Calculations on Li3CmSe3 [R-3] with r2SCAN yield a valence-band separation E_v1 − E_v2 within the VBM spin channel of 0.01 eV.
Calculations on Ba3Fe2O9Rh [P-3m1] with r2SCAN+U yield a valence-band separation E_v1 − E_v2 within the VBM spin channel of 0.00 eV.
Calculations on C20H16N14Ni [P-1] with r2SCAN+rVV10 yield a valence-band separation E_v1 − E_v2 within the VBM spin channel of 0.48 eV and a separation of the valence-band edges of the two spin channels of 0.40 eV.
With r2SCAN+U, we obtain for O4TaV [C2/m] a valence-band separation E_v1 − E_v2 within the VBM spin channel of 0.01 eV.
Calculations on FeN3Sr3 [Cmcm] with r2SCAN yield a valence-band separation E_v1 − E_v2 within the VBM spin channel of 0.06 eV.
With r2SCAN+rVV10, we obtain for Br6Na2PuRb [R3] a valence-band separation E_v1 − E_v2 within the VBM spin channel of 0.19 eV and a separation of the valence-band edges of the two spin channels of 1.69 eV.
Calculations on CrCmO4Cl [C2/m] with r2SCAN yield a valence-band separation E_v1 − E_v2 within the VBM spin channel of 0.32 eV.
With r2SCAN+U, we obtain for MgNi2O3 [Immm] a valence-band separation E_v1 − E_v2 within the VBM spin channel of 0.00 eV.
With r2SCAN, we obtain for O4RuSb [P2/c] a valence-band separation E_v1 − E_v2 within the VBM spin channel of 0.28 eV.
Calculations on SnV3Cl8 [R-3m] with r2SCAN+U+rVV10 yield a valence-band separation E_v1 − E_v2 within the VBM spin channel of 0.43 eV.
With r2SCAN+rVV10, we obtain for AgBr4CuLi [Imma] a valence-band separation E_v1 − E_v2 within the VBM spin channel of 0.00 eV.
With r2SCAN+U+rVV10, we obtain for Cl4MnPb [I4_1/amd] a valence-band separation E_v1 − E_v2 within the VBM spin channel of 0.01 eV.